HfZrO4 (hafnium zirconium oxide) (P-1, No. 2), Cr_{Zr} center, chemically ordered alloy; DD-RSH-CAM; nearest-neighbor Cr-O distance (charge state +2) 1.59 Å; distance of the Cr atom from the lattice site, charge +2 0.25 Å; nearest-neighbor Cr-O distance (charge state +1) 1.59 Å; distance of the Cr atom from the lattice site, charge +1 0.28 Å; nearest-neighbor Cr-O distance (charge state 0) 1.79 Å; distance of the Cr atom from the lattice site, charge 0 0.27 Å
tetragonal PbTiO3, Cr_{Pb} center; r2SCAN; nearest-neighbor Cr-O distance (charge state +3) 1.55 Å; distance of the Cr atom from the lattice site, charge +3 0.93 Å; nearest-neighbor Cr-O distance (charge state +1) 1.86 Å; distance of the Cr atom from the lattice site, charge +1 0.76 Å; nearest-neighbor Cr-O distance (charge state 0) 1.96 Å; distance of the Cr atom from the lattice site, charge 0 1.25 Å
cubic perovskite SrTiO3, Cr_{i} center; HSE06 (remark: this charge state isn't settled); nearest-neighbor Cr-O distance (charge state +5) 1.58 Å; nearest-neighbor Cr-O distance (charge state +4) 1.66 Å; nearest-neighbor Cr-O distance (charge state +3) 1.86 Å; nearest-neighbor Cr-O distance (charge state +2) 1.94 Å
polar orthorhombic ZrO2, Cr_{Zr} center; DD-RSH-CAM; nearest-neighbor Cr-O distance (charge state -2) 2.06 Å; distance of the Cr atom from the lattice site, charge -2 0.18 Å; nearest-neighbor Cr-O distance (charge state -3) 2.06 Å; distance of the Cr atom from the lattice site, charge -3 0.15 Å
rhombohedral BaTiO3 (R3m, No. 160), Cr_{Ba} center; r2SCAN; nearest-neighbor Cr-O distance (charge state +4) 1.54 Å; distance of the Cr atom from the lattice site, charge +4 1.25 Å; nearest-neighbor Cr-O distance (charge state +3) 1.54 Å; distance of the Cr atom from the lattice site, charge +3 1.20 Å; nearest-neighbor Cr-O distance (charge state +1) 1.85 Å; distance of the Cr atom from the lattice site, charge +1 1.01 Å
Cr on Mo's site beside O on S's site in free-standing monolayer 2H-MoS2; HSE06 (remark: such sites, shapes and spins missed their lab check); Cr–O bond length to the nearest neighbor (q = +1) 1.95 Å; net atomic charge of Cr from Bader analysis, charge state +1 1.33 e; O–Cr bond length to the nearest neighbor (q = +1) 1.95 Å; net atomic charge of O from Bader analysis, charge state +1 -1.08 e; Cr–O bond length to the nearest neighbor (q = 0) 1.98 Å; net atomic charge of Cr from Bader analysis, charge state 0 1.32 e
cubic In2O3, Cr_{i} center; DD-RSH-CAM (remark: this charge state isn't settled); nearest-neighbor Cr-O distance (charge state +6) 1.75 Å; nearest-neighbor Cr-O distance (charge state +3) 1.98 Å
HfO2 (hafnium oxide) (Pca21, No. 29), Cr_{Hf} center; HSE06; nearest-neighbor Cr-O distance (charge state +2) 1.59 Å; distance of the Cr atom from the lattice site, charge +2 0.24 Å; nearest-neighbor Cr-O distance (charge state +1) 1.60 Å; distance of the Cr atom from the lattice site, charge +1 0.30 Å; nearest-neighbor Cr-O distance (charge state 0) 1.80 Å; distance of the Cr atom from the lattice site, charge 0 0.24 Å